Calculated properties

detailed balance with unit sticking on r²SCAN+rVV10//rev-vdW-DF2 run on adsorbed AlH2F on the Al-terminated ZrAl3(110) slab in the D0₂₃ structure (remark: the same calculation in rev-vdW-DF2 missed its lab check on binding energies) finished: common logarithm of the desorption rate coefficient k_des in s⁻¹ at 200 °C = -6.9, common logarithm of the desorption rate coefficient k_des in s⁻¹ at 300 °C = -2.8, common logarithm of the desorption rate coefficient k_des in s⁻¹ at 400 °C = 0.1